Q: What does HISS give for a Ga dangling bond (backed by three N) with the Ga replaced by Ge, near the interface of Si3N4 on the polar faces of GaN (0.6 Å from the Si3N4/Ga-face GaN(0001) interface (interface 1), on the GaN side) (remark: one site in one model; a hybrid's energy for a metal is a doubtful reference; not checked against measurements)?
A: The passivation reaction energy (negative if exothermic) exchanging atoms with Ge and α-Ga (Fermi level at mid-gap of GaN) is 1.13 eV.